Simulation summary

Compound & System & Theory & Remark & Result \\
\hline
free-standing (001) slab of antipolar orthorhombic (Pbca) HfO2 with 5 cation layers & 10.0 x 5.2 x 5.0 Å reference cell for hkl, uncovered surfaces & r2SCAN+rVV10 & not checked against measurements & mean cation Bader charge in cation layer 1 (counted from the surface, mean of both faces) 2.59 e; mean cation Bader charge in cation layer 2 (counted from the surface, mean of both faces) 2.64 e; mean cation Bader charge in cation layer 3 (counted from the surface, mean of both faces) 2.66 e \\
a free-standing (112) film of 8 cation layers cut from tetragonal (P42/nmc) Hf0.5Zr0.5O2 & indexed on a 3.6 × 3.6 × 5.2 Å cell, Hf and Zr in alternate planes, with 1 × (O replaced by 2 F) on each face per 37 Å² cell & r2SCAN+rVV10 & not checked against measurements; the film left that phase as it relaxed, and what it became depends on the search & mean cation Bader charge in cation layer 1 (counted from the surface, mean of both faces) 2.67 e; mean cation Bader charge in cation layer 2 (counted from the surface, mean of both faces) 2.67 e; mean cation Bader charge in cation layer 3 (counted from the surface, mean of both faces) 2.67 e; mean cation Bader charge in cation layer 4 (counted from the surface, mean of both faces) 2.67 e \\